Simulation summary

Compound  Case  Functional  Remark  log10 of the ratio of the uptake rate on bare Si to that on Al2O3 at 400 °C
bare (100) face of silicon (asymmetric dimers, p(2×2) periodicity) versus noncrystalline Al2O3 carrying 7.2 OH groups per square nanometre  initial uptake of Si2H6 with no inhibitor, P_prec = 10 Pa  transition-state theory on r2SCAN+rVV10 (no better than guessing on published processes)  this method missed its lab check on sticking probabilities; first steps on ideal surfaces, not a film's selectivity; one patch of a glass that a learned potential made; the slab has a lower form; this approach missed its lab check on selectivity  6.1